Calculations on ZnMg2O3 (space group Immm) with DFT-r2SCAN yield a shear modulus of 110 GPa and a Young's modulus of 274 GPa.
With r2SCAN+rVV10, we obtain for FeSi4P4 (space group P1) a shear modulus of 101 GPa and a Young's modulus of 238 GPa.
With DFT-r2SCAN, we obtain for Sn4CoV (space group I422) a shear modulus of 55 GPa and a Young's modulus of 137 GPa.
With r2SCAN+rVV10, we obtain for rock salt calcia a shear modulus of 84 GPa and a Young's modulus of 204 GPa. Experimentally, it has a shear modulus of 81.4 GPa (rock salt, 298 K, Hill average of single-crystal constants, ultrasonic pulse) and a Young's modulus of 200 GPa (ceramic).